First-principles data

Q: What does DD-PBE0 on HSE06 geometries give for N on B's site next to O on N's site in h-BN (P63/mmc) (at the measured lattice, charge 0, spin 1/2, about Cs symmetry, nucleus: B with 3 N at 1.44 to 1.45 Å, 3.12 Å from the atom with the most spin, mean of 2 alike)?
A: The isotropic ¹¹B hyperfine coupling constant is -0.08 MHz, the ¹¹B anisotropic hyperfine constant b (A∥ = a + 2b) is 0.70 MHz, the ¹¹B nuclear quadrupole coupling eQV_zz/h is 3.74 MHz and the spin density integrated over the atom's Voronoi cell is 0.000 electrons.